thermal atomic layer deposition of rhodium on Rh(111) by sequential exposure to CpRh(CO)2, HI and H2 (doses: 10 Pa for 2 s then 100 Pa for 10 s then 100 Pa for 10 s, with 5 s purges) was studied in a mean-field microkinetic model on optB88-vdW//rev-vdW-DF2 (worse than guessing on published processes) (remark: this model missed its lab check; the model has no sink for the precursor's carbon, so any that stays limits growth), where its lower limit of the ALD temperature window (scanned from 50 to 400 °C) equals 325 °C.
three-step thermal ALD of ruthenium on the Ru(10-15) surface with a Ru(C6H6)(1,3-CHD)–O2–H2 pulse sequence (doses: 10 Pa for 2 s then 100 Pa for 10 s then 100 Pa for 10 s, with 5 s purges, chd: 1,3-cyclohexadiene) was studied in a mean-field microkinetic model on rev-vdW-DF2 (worse than guessing on published processes) (remark: this model missed its lab check; every site acts as a step edge in the model; the precursor already loosens a ligand as it lands; the model has no sink for the precursor's carbon, so any that stays limits growth; rests on which adsorbates are assumed to crowd each other; the precursor may go on decomposing, so the real window may end far lower; the film may be impure; near this end, the cycles swing, perhaps falsely, and their mean is taken), where its lower limit of the ALD temperature window (scanned from 50 to 400 °C) equals 250 °C.